## Y4Zr3Ta4C8 (C2/m)
the learned potential PET-OMATPES (at r2SCAN's structures) results
formation energy by a learned potential: -0.664 eV per atom
height above the mixture of other formulas by a learned potential: 78 meV per atom
pressure by a learned potential at DFT's cell: 0.4 GPa